{"compound": "Na2NiAlO4", "space_group": "C2/m", "method": "r2SCAN+U", "theoretical density [g/cm³]": 4.24, "energy relative to competing phases [meV atom⁻¹]": 24}